First-principles data

4H-SiC, Si-O pair (Si_{C}–Oᵢ), 4H host, C1-symmetric defect of net charge +2
functional: r²SCAN
mean separation of the defect's oxygen atom from 3 neighbouring silicon atoms: 1.725 Å
2nd shortest Si–O bond length at the defect: 1.724 Å
total spin magnetic moment: 0 μ_B